Calculated properties

Within r²SCAN+rVV10, HfZr$_3$O$_8$ (P1) (+1.5% biaxial strain in the (001) plane) (remark: doubtful) is found to have a mean electron effective mass of 1.86 electron masses.

KAlSiO$_4$ (I-4) (-1.5% biaxial strain in the (001) plane, other dimensions held) was studied in optB88-vdW, where its mean electron effective mass equals 0.50 electron masses.

M-Nb$_2$O$_5$ (-2% uniaxial strain along [110]) was studied in HSE, where its mean electron effective mass equals 0.52 electron masses. In the lab, Nb2O5 (α) shows an electron mass of 4 m_e (oxygen-deficient, n-type, Seebeck effect).

Cl (Cmce) (+2.25% uniaxial strain along [100]) was studied in r²SCAN+D3(BJ), where its mean electron effective mass equals 2.29 electron masses.

Within vdW-DF3-opt1, SrPtO$_3$ (P6$_3$/mmc) is found to have a mean electron effective mass of 0.85 electron masses.

CH$_7$N$_7$O$_4$ (Pc) (-0.75% biaxial strain in the (001) plane) was studied in rVV10 (remark: doubtful), where its mean electron effective mass equals 5.63 electron masses.

Within r²SCAN+rVV10, Mg2LaTaO6 (R-3) (+3% uniaxial strain along [11-20]) is found to have a mean electron effective mass of 0.96 electron masses.

Within HSE, Al$_6$Si$_5$ (R-3c) (at 5 GPa) is found to have a mean electron effective mass of 0.22 electron masses.

Within r²SCAN, Mg2Zn2SSe3 (R3m) (on the lattice of Cd2Zn2SSe3) is found to have a mean electron effective mass of 0.18 electron masses.

CsRbTeSe (P3m1) was studied in vdW-DF-cx, where its mean electron effective mass equals 0.26 electron masses.

Within r²SCAN, Ca$_2$SiS$_4$ (P2$_1$/m) is found to have a mean electron effective mass of 0.64 electron masses.

Within r²SCAN, K2HfPoO6 (Fm-3m) is found to have a mean electron effective mass of 0.35 electron masses.

Al2NbVO8 (Pmma) (-1.2% biaxial strain in the (001) plane) was studied in r²SCAN (remark: doubtful), where its mean electron effective mass equals 3.77 electron masses.

Within TM, Mg3ZnN2O (P4/mmm) (remark: doubtful: the gap is so narrow that the bands may be inverted) is found to have a mean electron effective mass of 0.47 electron masses.

Ba$_3$In$_2$O$_6$ (I4/mmm) (-0.75% uniaxial strain along [100]) was studied in GGA-PBEsol, where its mean electron effective mass equals 0.31 electron masses.

Within HSE, zinc blende CdS (+1% uniaxial strain along [110]) is found to have a mean electron effective mass of 0.17 electron masses. As measured, unstrained CdS (wurtzite, P63mc) has an electron mass of 0.205 m_e (single crystal, exciton magneto-absorption).

Mg$_2$PN$_3$ (Cmc2$_1$) (+2.4% biaxial strain in the (100) plane, other dimensions held) was studied in GGA-PBEsol, where its mean electron effective mass equals 0.37 electron masses.

Ag$_2$ClI (P3m1) was studied in r²SCAN, where its mean electron effective mass equals 0.27 electron masses.

quartz-type GeO$_2$ was studied in HSE, where its mean electron effective mass equals 0.42 electron masses.

Sc$_2$Ga$_4$AlInO$_{12}$ (C2) (+2% uniaxial strain along [100]) was studied in GGA-PBEsol, where its mean electron effective mass equals 0.33 electron masses.

KTlIn$_2$ICl$_3$ (Pm) was studied in LDA, where its mean electron effective mass equals 0.63 electron masses.

Within GGA-PBEsol, HfSeCl$_2$ (R3m) is found to have a mean electron effective mass of 0.61 electron masses.

Mg$_3$MnO$_4$ (Cmmm) was studied in mTASK, where its mean electron effective mass equals 0.38 electron masses.

C$_{15}$H$_{15}$N$_3$O$_2$ (P-1) (at 1 GPa) was studied in HSE06+D3(BJ), where its mean electron effective mass equals 2.95 electron masses.

Within revTPSS, Ge$_2$S$_3$Se (Pm) (remark: doubtful: the gap is so narrow that the bands may be inverted) is found to have a mean electron effective mass of 0.41 electron masses.

Pb$_2$ZrSnO$_6$ (Pmm2) was studied in HSE, where its mean electron effective mass equals 0.34 electron masses.

Within AK13, CsY$_2$F$_7$ (Cmmm) is found to have a mean electron effective mass of 2.54 electron masses.

Cs$_3$Cu$_2$Cl$_3$IBr (I-4m2) was studied in GGA-PBEsol, where its mean electron effective mass equals 0.44 electron masses.

Within r²SCAN, Rb$_2$CaSe$_2$O$_8$ (R-3m) (-0.75% biaxial strain in the (0001) plane) is found to have a mean electron effective mass of 0.52 electron masses.

CsSbTe$_2$ (R3m) was studied in r²SCAN, where its mean electron effective mass equals 0.16 electron masses.

Within r²SCAN+rVV10, ScSb$_3$Se$_4$Te$_2$ (Cm) is found to have a mean electron effective mass of 0.31 electron masses.

PbCd$_3$S$_4$ (Pm) (+2.25% biaxial strain in the (001) plane) was studied in r²SCAN, where its mean electron effective mass equals 0.31 electron masses.